AgSnSe2 (R-3m, no. 166) by HSEsol -> volume 22.1 A^3/atom